Computed values

Within TPSS, Y3Sc4N7 (space group R-3m, #166) (ordered, space group R-3m, 29% unlike pairs) (remark: doubtful: it includes the strain energy of another functional's geometry) is found to have a formation enthalpy of -1.89 eV atom⁻¹.